First-principles data

pristine W(110), reaction SiH(NMe2)3 → Si(NMe2)3* + H* (SiH(NMe2)3 = tris(dimethylamino)silane) at a full inhibitor layer of butanethiol (bound by BuSH → C4H9* + S* + ½ H2; 2.7 per nm²), 1.48 nm² cell by r²SCAN+rVV10 → d(Si–H) of the reacting pair at the TS 2.02 Å, d(H–W) of the reacting pair at the TS 1.91 Å